First-principles data

Rb2InScS4 [P-3m1] | DFT-PBEsol | atomic volume 24 A^3/atom